{"compound": "LuMg2TaO6", "space_group": "Cm", "method": "hybrid DFT (HSE06)", "net magnetic moment [μB/atom]": 0.0}
{"compound": "BiCrCl6", "space_group": "P-31c", "method": "r²SCAN+rVV10", "net magnetic moment [μB/atom]": 0.0}